HSE06+BSE gives cubic double perovskite Ba₂ZnWO₆ ((110)-plane biaxial strain: +3.6%, cell clamped out of plane) a binding energy E_bind of the lowest momentum-direct exciton of 0.914 eV and a RI at 589 nm (incl. excitons) of 2.289.